First-principles data

Q: What does SevenNet-l3i5 (machine-learned potential) give for TiNiAl₃ [P3m1] (remark: without LO-TO splitting)?
A: The top optical phonon is 397 cm⁻¹.

Task: estimate the GGA-PBEsol result for H₄Pb₂CuO₄I₂ [P4mm].
Answer: largest spin moment on one atom 0.585 μB and median energy of the optical transitions 5.447 eV